DFT results

An O atom (bonded to 2 In, 1 Ga and 1 Zn at 1.90 to 2.30 Å) in amorphous-phase InGaZnO$_4$ (defect-free quenched configuration #3) was studied in HSE06 on r2SCAN geometries (remark: such values missed their lab check; a learned potential made the glass), where its oxygen-17 quadrupolar coupling C_Q equals 1.98 MHz.